First-principles data

Calculations on anti-site disordering in Nb3Al [Pm-3n, No. 223] (long-range order parameter 0.00, where 1 is ordered and 0 random) with GGA-PBEsol yield a shortest distance from Al to the nearest Al of 2.51 Å, a shortest distance from Al to the nearest Nb of 2.57 Å and a shortest distance from Nb to the nearest Nb of 2.50 Å.

With transition-state theory with Eckart tunneling on ωB97M-V//ωB97X-D3(BJ), we obtain for the protolysis reaction ScCl3(g) + CH3C(O)OH(g) → Sc(CH3C(O)O)Cl2(g) + HCl(g) (remark: this method missed its lab check on rates; in ωB97M-V at 300 °C it's limited by collisions, so only an upper bound; overstated, as the saddle lies below the reactants) a log10 of the reaction probability per collision (100 °C, high-pressure limit) of 0.0, a log10 of the reaction probability per collision (200 °C, high-pressure limit) of 0.0, a log10 of the reaction probability per collision (300 °C, high-pressure limit) of 0.0 and a log10 of the reaction probability per collision (400 °C, high-pressure limit) of -0.1.

With r²SCAN, we obtain for a Ga atom (with a share of the trapped electrons; neighbours O at 1.83, 1.87 and 1.89 Å; nearest metal Ga at 2.32 Å; 4.73 Å from the defect) at an O vacancy holding one H (charge -1; as H on metal; the missing O was bonded to 3 Ga; nearest metals Ga at 1.8 Å, Ga at 1.8 Å, Ga at 2.5 Å, Ga at 3.4 Å and Ga at 3.7 Å) in a-GaZnO (Ga:Zn = 5:1) (remark: such values missed their lab check; a learned potential made the glass; metals trap two of the electrons) a quadrupole coupling C_Q of ⁷¹Ga of -24.1 MHz and a field-gradient asymmetry η of 0.11.

Calculations on decohesion at a (100) layer of zinc atoms substituting for copper in Cu [Fm-3m, No. 225] (3.92 Zn per nm² or 1 per 4 primitive cells of the plane, neutral cell, cut between atomic planes 1.79 Å apart) with r²SCAN+rVV10 on r²SCAN geometries (remark: not checked against measurements) yield a change in the rigid work of separation per Zn atom (from the pure crystal's) of -0.29 eV, a peak traction (in rigid separation, estimated at r2SCAN's peak opening) of 24.0 GPa and a relative change in the peak traction (from the pure crystal's, estimated at r2SCAN's peak opening) of -4.9 %.

With rev-vdW-DF2, we obtain for Hf(HCl)CpNCl adsorbed on Hf/N-terminated HfN(100) (remark: some starts fell apart, so it may be short-lived) a shortest bond from adsorbate Hf to surface N of 2.16 Å, a shortest bond from adsorbate Hf to surface Hf of 3.00 Å, a shortest bond from adsorbate C to surface Hf of 2.36 Å, a shortest bond from adsorbate Cl to surface Hf of 2.68 Å, a shortest bond from adsorbate N to surface Hf of 1.97 Å and a longest Hf-C bond length within the adsorbate of 2.42 Å.

With DD-r²SCAN, we obtain for carbon replacing oxygen in tetragonal rutile SnO2 (net spin 1 μB at charge +3 and 0 μB at charge +2) (remark: it has rearranged away from the named sites; the same atoms are lower as another defect; the carrier changes its orbital on the way; one vibration describes it poorly; such barriers missed their lab check, and real ones can be far lower) a classical capture barrier from the configuration-coordinate curves (hole capture at charge +2) of 0.05 eV.

Calculations on the band of the antisymmetric N-C stretch of CH3 bonded to N (3 modes per cell) at the reacting site after the step Ge-O-H* + Hf(NMe2)4 → Ge-O-Hf(NMe2)3* + HNMe2 (earlier: GeCl4 binds at O-H and loses Cl as HCl, then H2O replaces the grafted group's Cl with OH, releasing HCl (three times)) on α-cristobalite SiO2(101) with 4.9 single silanols per nm² (1.6 nm² cell) with GGA-PBEsol (remark: not checked against measurements; the product may have lower forms) yield an infrared intensity (per cell, field normal to the surface) of 5.2 km/mol.

With HSE, we obtain for a Si dangling bond (backed by three O) with As in place of the Si near the interface of SiO2 on Si(110) (4.3 Å into the amorphous SiO2 from interface 2) (remark: one site in one model) a net spin moment (charge state 0) of 0.00 μB, a length of the As atom's shortest bond, to O (charge state 0) of 1.735 Å and an intrinsic atomic orbital (IAO) charge of the As atom (charge state 0) of 1.36 e.

With r²SCAN, we obtain for Mn migration by the vacancy mechanism in PtAl2 [Fm-3m] (on Al's site, paired with a vacancy of Al, rich limits set by the pure elements or spontaneous vacancies, ignoring other compounds) (remark: this method missed its lab check; diffusion in real samples may be far faster) an activation energy of diffusion with equilibrium vacancies (Pt-rich) of 2.05 eV and an activation energy of diffusion with equilibrium vacancies (Al-rich) of 3.50 eV.

Calculations on diffusion of interstitial fluorine in ZrSi2 [Cmcm, No. 63] (in the fastest direction, along [100]) with PBEsol + harmonic transition-state theory on rescaled r²SCAN geometries and vibrations (remark: not checked against measurements; most of the impurity would be trapped at vacancies, so a measured diffusivity would be lower) yield a log10 of the diffusivity in m²/s (100 °C) of -11.5, a log10 of the diffusivity in m²/s (400 °C) of -9.1, a log10 of the diffusivity in m²/s (800 °C) of -7.9, an activation energy of diffusion (Arrhenius slope at 400 °C) of 0.41 eV and a log10 of the diffusion prefactor D0 in m²/s (400 °C) of -6.0.

With r²SCAN, we obtain for a germanium–vacancy defect pair (Ge_Al–V_N) in AlN (net spin 1 μB at charge -1 and 0 μB at charge -2, in a metastable form at charge -1) (remark: one charge is never the lowest (negative U); such values missed their lab check) a relaxation energy (charge -1, from the geometry of charge -2) of 0.92 eV, a Huang Rhys factor (charge -1, from the geometry of charge -2) of 27, an effective phonon energy (charge -1, along the -1/-2 configuration coordinate) of 29 meV, a relaxation energy (charge -2, from the geometry of charge -1) of 0.97 eV, a Huang Rhys factor (charge -2, from the geometry of charge -1) of 30 and an effective phonon energy (charge -2, along the -1/-2 configuration coordinate) of 27 meV.

With transition-state theory on PBEsol with r²SCAN+rVV10's prefactor, we obtain for a single Au adatom at an A step (with a square microfacet) of Ir(111) (remark: the same calculation in r2SCAN+rVV10 missed its lab check on barriers; only a scale, as the barrier is under 3 kT) a rate per path of descending the step by a hop (100 °C) of 5e+10 s⁻¹, a rate per path of descending the step by a hop (250 °C) of 1.2e+11 s⁻¹ and a rate per path of descending the step by a hop (400 °C) of 1.9e+11 s⁻¹.

With r²SCAN+rVV10//rev-vdW-DF2, we obtain for CH3OH(a) → CH3(a) + OH(a) on oxygen-precovered molybdenum (110) at 8.0 O nm⁻² (1.12 nm² cell) (remark: the same calculation in rev-vdW-DF2 missed its lab check on clean surfaces' barriers; any barrier to entering the layer is left out) an energy of the transition state relative to the gas-phase reactant of 0.08 eV.

With RPBE on r²SCAN geometries, we obtain for solute Pd atoms in V2N [P-31m, No. 162] (rich limits set by the pure elements or spontaneous vacancies, ignoring other compounds) (remark: the same calculation in r2SCAN missed its lab check) an equilibrium activation energy of diffusion by V vacancies, from its most stable site (V-rich) of 4.70 eV and an equilibrium activation energy of diffusion by V vacancies, from its most stable site (N-rich) of 3.43 eV.

With RPBE, we obtain for interstitial B at the metastable form of the Σ5 (310)[001] symmetric tilt grain boundary in θ-CuAl2 (one solute atom per 0.91 nm²) (remark: not checked against measurements; on the faces it's nearly two separate defects; the fracture surfaces are metastable) a Rice-Wang change in the work of separation per solute atom (negative if embrittling) (solute at its most stable site on either fracture surface) of -0.05 eV.

With r²SCAN, we obtain for a lutetium–vacancy defect pair (Lu_Hf–V_O) in monoclinic HfO2 (on the O site with 3 Hf neighbours at a mean 2.08 Å, net spin 0 μB at charge -1 and 1 μB at charge -2) (remark: the pair isn't bound at some charges; one charge would lose its carrier to a band) a mass-weighted displacement ΔQ between the charge states (-1/-2) of 1.94 amu^½ Å and a largest displacement of an atom between the charge states (-1/-2) of 0.11 Å.

With LDA, we obtain for an SnS-type monolayer of SnSiSe2 (Si and Se above, Sn and Se below) (relaxed from a polar start) (remark: not checked against measurements; another form is lower than the polar one) a valence band maximum relative to the vacuum above of -4.766 eV and a conduction band minimum relative to the vacuum above of -4.262 eV.

Calculations on a C atom (bonded to O and 2 C) of intact adsorbed acetylacetone (enol) on pristine platinum (111) substrate (coverage 0.94 per nm²) with r²SCAN on r²SCAN+rVV10 geometries yield a Bader charge of C (ground state) of 0.60 e, a Bader charge of C (with the core hole, counting its charge) of -0.48 e and an adsorbate's gain of Bader electrons with the core hole (which overstates the charge transfer) of 0.93.

With one-shot HSE06 on r²SCAN+rVV10 orbitals and geometries, we obtain for a freestanding Hf0.5Zr0.5O2 membrane with (101) faces and 6 cation layers, derived from the tetragonal P42/nmc polymorph (indexed on a 3.6 × 3.6 × 5.2 Å cell, Hf and Zr in alternate planes, bare, doped with 2 Sc for Hf and 1 O vacancy per 45 Å² cell, dopants in the middle layers) (remark: not checked against measurements; the doped film is only metastable; includes a rearrangement of a face) a solution energy (taking up bixbyite Sc2O3 and giving off monoclinic HfO2) of 0.325 eV per Sc.

With r²SCAN on r²SCAN+rVV10 geometries, we obtain for a C atom (bonded to H and 2 C) of intact adsorbed hexafluoroacetylacetone (enol) on fluorinated ZnO(10-10) surface of wurtzite, 11.9 F per nm² (coverage 0.75 per nm²) (remark: the surface is metastable, as it has a lower form; at best metastable, as a reacted form is lower; a bond of the surface opens; less sure, as electrons probably drifted into a level that the hole pulls down) a Bader charge of C (with the core hole, counting its charge) of -1.22 e and an adsorbate's gain of Bader electrons with the core hole (which overstates the charge transfer) of 0.16.

With HSE06 on r²SCAN geometries, we obtain for a Zn atom (bonded to 4 O; 2.83 Å from the defect) at interstitial H (charge -1; as a hydroxyl; nearest metals Zn at 2.5 Å, Ga at 2.5 Å, Zn at 2.6 Å, Ga at 2.7 Å and Zn at 2.8 Å) in a-GaZnO (Ga:Zn = 1:2) (remark: such values missed their lab check; a learned potential made the glass; it may ionize in a larger cell; metals trap two of the electrons, and in HSE06 such forms are almost never as stable as charge +1) a quadrupole coupling C_Q of ⁶⁷Zn of 21.5 MHz.

Calculations on a carbon–tin defect pair (C_As–Sn_In) in CuAu-I ordered InGaAs2 (In and Ga in alternate (001) planes (the real alloy is mostly random), charge 0, Cs symmetry, local vibrational mode: the highest of 3) with r²SCAN yield an isotope shift of the harmonic wavenumber (¹³C in place of ¹²C at the defect's C) of -19.5 cm-1.

With LC-ωPBE-D3(BJ)/SMD//B3LYP-D4, we obtain for the aqueous cleavage of the Si-Si bond of Si(OH)F-Si on an edge of a ten-atom cage cut from silicon and capped with H, as on a (100) face (a cluster model of silicon) by acid hydrolysis with H3O⁺ (3 further explicit waters, etchant at 1 mol/L, associative path) (remark: this method missed its lab check; the change with temperature is unreliable; probably too high, as the hydronium must stay beside the bond) a log10 of the Eyring rate per bond in s⁻¹ (80 °C, 1 mol/L of etchant) of -9.8 and a log10 of the Eyring rate per bond in s⁻¹ (160 °C, 1 mol/L of etchant) of -7.7.

Calculations on an O vacancy near the interface of amorphous SiO2 on β-Ga2O3(-201) (1.5 Å into the amorphous SiO2 from interface 1, total charge +1, reaction: among the atoms of Si-H-Si, a step that breaks Ga-O, O-Si and Si-H and forms Ga-O, Ga-O and O-H) with r²SCAN + harmonic transition-state theory (remark: one path at one site in one model; a more direct path may be much lower; may include a change elsewhere in the stack; only H's modes are counted; no tunnelling; not checked against measurements) yield a kinetic isotope effect on the forward rate, hydrogen over deuterium (at 125 °C) of 2.7, a kinetic isotope effect on the forward rate, hydrogen over deuterium (at 400 °C) of 1.9, a kinetic isotope effect on the reverse rate, hydrogen over deuterium (at 125 °C) of 3.8 and a kinetic isotope effect on the reverse rate, hydrogen over deuterium (at 400 °C) of 2.2.

With transition-state theory on HSE06//r²SCAN+rVV10 with r²SCAN+rVV10's prefactor, we obtain for an isolated Mg adatom on single-layer MoTe2 (remark: the same calculation in r2SCAN+rVV10 missed its lab check on barriers; only a scale, as the barrier is under 3 kT) a rate per path of hopping in the easiest direction (25 °C) of 7.1e+11 s⁻¹, a rate per path of hopping in the easiest direction (100 °C) of 9.7e+11 s⁻¹, a rate per path of hopping in the easiest direction (250 °C) of 1.4e+12 s⁻¹ and a rate per path of hopping in the easiest direction (400 °C) of 1.7e+12 s⁻¹.

With HSE, we obtain for Os on Mg's site in MgO [Fm-3m] (charge -1, spin 1/2, about D4h symmetry, nucleus: Mg with 6 O at 2.08 to 2.13 Å, 2.94 Å from the atom with the most spin, mean of 4 alike) a quadrupole coupling eQVzz/h of ²⁵Mg of -1.10 MHz, a field-gradient asymmetry η of 0.07 and a net spin on the atom (in its Voronoi cell) of 0.000 electrons.

Calculations on a Cl atom (bonded to Cu of the surface) of reacted SiCl4 (split into Cl3Si (on Cu and O) and Cl (on Cu)) on Cu2O(111) (clean surface) (coverage 0.81 per nm²) with r²SCAN ΔSCF on r²SCAN+rVV10 geometries (remark: its lab check passed, but had no case like this; another termination may be more stable; the surface is metastable, as it has a lower form; includes a rearrangement of the slab; other products may be lower) yield a core-level Cl 2p3/2 binding energy (from the vacuum level of the adsorbate-free surface, calibrated to one measured line) of 203.09 eV.

With RPBE//rev-vdW-DF2, we obtain for *C2H5 → *C2H4 + *H on Ni2Al3(10-11) (Al-terminated) (remark: not checked against measurements) a reaction energy (each species adsorbed separately) of -0.14 eV.

Calculations on Au substituting for W in amorphous W50Si20N30 (mean over sites) with PBEsol on r²SCAN geometries (remark: not checked against measurements; a learned potential made the glass; some hops differ from the host atom's; only 1 site gave a value; sites were chosen for an easy hop of the host's atom) yield a binding energy to a neighbouring W vacancy (positive if they attract) of 0.44 eV and an activation energy of the vacancy hop relative to W's own (barrier difference less binding) of -1.98 eV.

With RPBE on rescaled r²SCAN geometries, we obtain for interstitial Cl in Ta2N [P-31m] (another low site, Cl next to 6 Ta and 1 N, host N displaced off the lattice sites, 2.06 Å from the nearest ideal Ta site) (remark: not checked against measurements; the lowest interstitial has a host atom off its site, which may take a high barrier to reach) a relative energy (above r2SCAN's most stable site, which has Cl next to 6 Ta and 1 N, host N displaced off the lattice sites; without zero-point energy) of 0.09 eV.

Calculations on a free-standing 1.11 nm thick (10-11) film of Ti [P63/mmc] (10 atomic layers, both faces Ti-terminated and cut 0.37 Å above the next layer, 300 K, current along [11-2-3]) with r²SCAN (remark: not checked against measurements; magnetic here, unlike the bulk, perhaps spuriously; functionals differ widely on its moments) yield a ballistic conductance per width of 3.31 G₀/nm, a ballistic conductance per cross-sectional area of 0.230 ×10¹⁵ S/m², a ratio to the bulk's ballistic conductance per area of 0.344, a ratio to the bulk's conductivity (at the same constant relaxation time) of 0.161 and a share of the ballistic conductance in the better-conducting spin channel of 50 %.

With ωB97X-D3(BJ), we obtain for gaseous MgCp(SiMe3)⁺ (doublet, cation of: (cyclopentadienyl)(trimethylsilyl)magnesium) a Mg-C distance (center to ligand) of 2.250 Å, a Mg-Si distance of 2.786 Å and a Cp-Mg-Si angle of 179 degrees.